DFT results

According to r2SCAN meta-GGA, an O atom (bonded to 1 In and 2 Ga; 3.21 Å from the defect) at interstitial H (charge -1; as a hydroxyl; nearest metals In at 2.6 Å, In at 2.6 Å, In at 2.8 Å, In at 2.9 Å and In at 3.3 Å) in amorphous In-Ga mixed oxide with a molar In-to-Ga ratio of 2:1 (remark: not checked against measurements; a learned potential made the glass; metals trap two of the electrons, and in HSE06 such forms are almost never as stable as charge +1; without the cell's charged background, about 0.2 eV higher per unit of positive charge; with the core hole its sign may differ) has an initial-state O 1s binding-energy shift (relative to its element's mean in the defect-free film) of -0.49 eV and an initial-state O 1s binding-energy shift (relative to the same atom without the defect) of -0.22 eV.
According to r2SCAN+rVV10, polar Pca2₁ ZrO2 with cation-site fractions of 3.12% Y and 3.12% V (zero external stress, one special quasi-random Zr30YVO64 cell, domain-wall-free switching with interchange of the spacer and polar layers) has a volume per cation site (at the transition state) of 34.10 Å³ and a calculated band gap (at the transition state) of 2.5 eV.
At the HSE06 hybrid DFT level, the magnesium–nitrogen complex (Mg_Hf–N_O) in orthorhombic hafnium dioxide (HfO2) in Pca2_1 (charge +2, spin 1/2, on the O site with 3 Hf at a mean 2.10 Å, about C1 symmetry, nucleus: Hf with 6 O at 2.05 to 2.22 Å and 1 N at 2.31 Å, 2.31 Å from the atom with the most spin) (remark: the electron may be partly the host's own) shows a net spin on the atom (in its Voronoi cell) of 0.006 electrons and a net d spin on the atom (in its PAW sphere) of 0.005 electrons.
At the RPBE//rev-vdW-DF2 level, TiF4* + H* → TiF3* + HF* on Ti5Si3(0001) (Si/Ti termination) (remark: the program warned about an electronic state) shows an activation barrier from the separately adsorbed reactants of 2.70 eV.
According to r2SCAN meta-GGA, decohesion between adjacent (311) planes in cubic titanium monocarbide (TiC) in Fm-3m (complementary C- and Ti-terminated surfaces, initial interplanar distance 0.65 Å at the cleavage plane) (remark: r2SCAN probably overstates the clean faces' magnetism) has a traction (at a rigid opening of 3.6 Å) of 2.01 GPa.
According to rev-vdW-DF2, the band of the As-H stretch of AsH2 bonded to Si (the lower in wavenumber of 2 such; one mode per cell) at the reacting site after the step AsH3(g) → AsH2* + H* (at the two atoms of one dimer (bare Si and bare C)) on bare Si(001) slab with the (2×1) reconstruction (cell covering 2.4 square nanometres) (remark: not checked against measurements; the product may have lower forms) has an infrared intensity (per cell, field normal to the surface) of 2.9 km/mol.
At the HISS level, the titanium–vacancy complex (Ti_Si–V_N) in β-trisilicon tetranitride (N site with 3 Si ligands, mean bond length 1.73 Å, net spin moment 0 μB when the charge is -1 and 1 μB when it is -2, metastable geometry at charge -2) shows a mass-weighted displacement ΔQ between the charge states (-1/-2) of 1.04 amu^½ Å and a largest displacement of an atom between the charge states (-1/-2) of 0.09 Å.
At the r2SCAN+rVV10 level, a short-circuited Ru(0001)/Hf0.5Zr0.5O2(111)/Ru(0001) capacitor with a polar Pca2_1 film (6 cation planes thick, ordered alloy, hcp Ru strained to fit the film, abrupt single-domain model, polarization counted from cubic fluorite, with Pt in place of the metal of the electrode's first plane at its top interface, polarized away from the top interface, at the interface that the polarization points away from) (remark: not checked against measurements) shows a distance from the film's outermost cations to the electrode's first plane of 3.10 Å, a buckling of the electrode's first plane of 0.10 Å, a Bader charge of the nearer half of the electrode of 0.58 e/nm², a mean Bader charge of the film's outermost O of -1.23 e and a greatest height of the film's O beyond its outermost cations of 1.11 Å.